K3PbMn2Cl9 (#164)
functional: r2SCAN+U+rVV10
electrons per atom (filled shells, K 3p): 6.0
band centre from the valence band top (filled shells, K 3p): -12.76 eV
electrons per atom (filled shells, Pb 6s): 2.0
band centre from the valence band top (filled shells, Pb 6s): -6.07 eV
electrons per atom (filled shells, Pb 6p): 1.3
electrons per atom (filled shells, Mn 3d): 5.2